Simulation summary

wurtzite Al0.67Sc0.33N(0001) capacitor with short-circuited Pt(111) electrodes, 8 cation planes thick, ordered alloy with zigzag chains of the rarer cation, fcc Pt strained to fit the film, abrupt single-domain model, at the interface that the polarization points away from / r²SCAN+rVV10 (remark: not checked against measurements) / areal density of N(film)–Pt(electrode) contacts: 10.9 per nm² / shortest contact distance between film N and electrode Pt atoms: 2.09 Å / average N(film)–Pt(electrode) contact distance: 2.12 Å / areal density of Sc(film)–Pt(electrode) contacts: 14.5 per nm² / shortest contact distance between film Sc and electrode Pt atoms: 2.67 Å / average Sc(film)–Pt(electrode) contact distance: 3.32 Å